First-principles data

When the gas-phase dissociative ionization e⁻ + GaF3(NHMe2) → GaF3⁺ + HNMe2 + 2 e⁻ is calculated with PBE0-D3(BJ)//ωB97X-D3(BJ) (remark: not checked against measurements), the thermochemical threshold energy at 0 K is 15.46 eV.